Within HSE06@PBE, ordered Ge₁.₅Si₁.₅N₄ in R-3m is found to have a calculated widest DOS gap near the Fermi level EF of 2.807 eV and a calculated energy gap between occupied and unoccupied states of 2.807 eV.

Within r2SCAN, Hf substituting for Ta in TaNbRu2 in P4/mmm (1 in 8) is found to have a near-Fermi-level density of states (DOS, window half-width ≈ 0.4 eV) of 0.782 states/eV per atom.

The (11-20) surface of PdNi in R-3m (4.0 Å film) was studied in MEAM (force field), where its specific surface energy equals 1.6 J/m^2.

The (110) surface plane of orthorhombic tridymite (silica) in C222₁ (4.4 Å slab) was studied in PBE+D3, where its ionisation energy equals 8.3 eV. In experiments on SiO2 (amorphous), the ionisation energy is 9.4 eV.

Within PBE0, ordered Sn₀.₅Si₀.₅C in P6₃mc is found to have a calculated widest DOS gap near the Fermi level EF of 3.155 eV and a calculated energy gap between occupied and unoccupied states of 3.155 eV.

Within PBE, a fcc nickel(110) slab (6.2 Å slab) is found to have a net magnetic moment μ of 0.7 μB per atom.

a TiGeSi(001) slab in P2/c (6.1 Å slab) was studied in LDA, where its near-Fermi-level density of states (DOS, window half-width ≈ 0.2 eV) equals 0.718 states/eV per atom.

a bismuth antimonide(11-20) slab in R3m (13.3 Å slab) was studied in PBE, where its calculated Eg equals 0.2 eV.